Computed values

r2SCAN+rVV10 predicts that monoclinic manganese tetrathiomolybdate (MnMoS4) in P2/m has a calculated density of 4.053 g/cm3, a mean nearest-neighbour distance of 2.376 Å, an average distance from Mn to its 6 nearest neighbors of 2.364 Å and an average distance from Mo to its 6 nearest neighbors of 2.427 Å.
HSE06+D3 predicts that rhombohedral fluorine (F) in R-3m (remark: doubtful: two programs disagree under rVV10) has an atomic volume of 15.8 A^3/atom.
r2SCAN+rVV10 gives Mg2Rh in P-3m1 an atomic volume of 16.2 A^3/atom.
HSE06 gives MgCdSi2Sb3As in P1 an E_f of -0.11 eV per atom.
vdW-DF3-opt1 predicts that orthorhombic NiRuSr in Imma has an atomic volume of 17.5 A^3/atom.
r2SCAN gives HfZr2Au in P4/mmm (remark: without LO-TO splitting) a highest-frequency Γ mode without LO–TO splitting of 172 cm-1.
PET-MAD-S 1.6+D3(BJ) (machine-learned potential) predicts that monoclinic indium monoselenide (+3.38% shear strain between [010] and [100]) has a strain-induced change in total energy of 2.380 meV/atom and a shear stress τ of 0.808 GPa.
HISS gives tetragonal Zn4SeS2Te in I-4 (-2% biaxial strain in the (100) plane) a theoretical band gap of 3.00 eV.
r2SCAN gives cubic Al8PtNi3 in Pm-3m an atomic volume of 15.5 A^3/atom.
LDA predicts that LaNi2BiC in Cmcm (remark: doubtful: it includes the strain energy of another functional's geometry) has an E_f of -0.19 eV per atom.
LAK gives monoclinic AlCsSe3 in Cc (remark: doubtful: it includes the strain energy of another functional's geometry) an E_f of -1.07 eV per atom.
r2SCAN+D3(BJ)-ATM gives monoclinic Rb2H2Te in C2/c a theoretical direct band gap of 3.707 eV.
r2SCAN gives monoclinic Sn3GeS8 in C2 a directional harmonic mean hole mass ⟨1/mh*⟩⁻¹ of 0.736 m0, a highest zone-center phonon frequency of the computed cell of 399.1 cm-1 and a ΔE_mix vs. I-42d GeS2 and I-42d SnS2 of -0.592 meV/atom.
LAK gives Y3Ru2Ni in P4/mmm (+1% biaxial strain in the (110) plane) an average DOS within approximately ±0.2 eV of the Fermi level of 0.430 states/eV per atom.
r2SCAN gives Na4Br2IClF4 in Amm2 (remark: without LO-TO splitting) a highest-frequency Γ mode without LO–TO splitting of 398 cm-1.
PBEsol gives cubic SnZnMg in F-43m an atomic volume of 21.4 A^3/atom.
MACE-MPA-0 (machine-learned potential) gives tetragonal PtSnO4 in I41md an atomic volume of 12.0 A^3/atom.
r2SCAN gives MgHgZn3Se5 in R3m an atomic volume of 24.7 A^3/atom.
r2SCAN predicts that orthorhombic Nb2TaP3 in Imm2 has a lowest optical-branch frequency at the BZ center (negative for an imaginary mode) of 66.14 cm-1.
PBEsol predicts that AgCaCoH6 in F-43m has an E_f of -0.31 eV per atom.
OFR2 predicts that tetragonal BiLiCa in I4/mmm has an atomic volume of 26.8 A^3/atom.
PBEsol predicts that SrCaZn in P4/nmm (remark: without LO-TO splitting) has a highest-frequency Γ mode without LO–TO splitting of 212 cm-1.
rVV10 predicts that tetradymite-type Hf2PTe2 has an average DOS within approximately ±0.2 eV of the Fermi level of 0.356 states/eV per atom, a G_VRH of 27.35 GPa, a Hill-averaged Young's modulus of 68.31 GPa, a C11 of 121.3 GPa, a C12 of 33.08 GPa and a C13 of 19.88 GPa.
PBEsol gives monoclinic GaAlTe3 in Cc (-2% biaxial strain in the (100) plane) a strain-induced change in total energy of 5.544 meV/atom and a mean biaxial stress (tension positive) of -1.534 GPa.